Calculated properties

With r2SCAN meta-GGA, we obtain for BaEuSi2Zn2 (P-3m1) a shear modulus of 41.8 GPa and a Young's modulus of 100 GPa. With r2SCAN meta-GGA, we obtain for Ni2PtZnAl2 (P-3m1) (no spin) an energy of formation of -0.6 eV/atom. With r²SCAN+U, we obtain for F6Fe2Li (P321) a net moment of 0.6 μB/atom. With r2SCAN meta-GGA, we obtain for BaPd2Si2 (I4/mmm) a density of 6.23 g/cm³, a cohesive energy of 4.60 eV/atom and a states at Fermi level of 0.48 per eV per atom. With r²SCAN+D4, we obtain for dibromogermane (P21) a density of 3.09 g/cm³ and an energy above competing phases of 40 meV/atom. Calculations on HS2O3Cl3 (P1) with r²SCAN+rVV10 yield a volume of 19 Å³/atom. With r²SCAN+U, we obtain for AgMn3NiO8 (R-3m) (element: Li) a mean voltage of filling it with Li of 3.40 V and a capacity on filling it with Li of 57 mAh/g. Calculations on CuFeO2 (P41) with r2SCAN meta-GGA yield a density of 4.51 g/cm³, an energy above competing phases of 100 meV/atom and a cohesive energy of 4.70 eV/atom. As measured, CuFeO2 (delafossite, R-3m) has a density of 5.52 g/cm³ (calculated from cell of artificial material, X-ray density).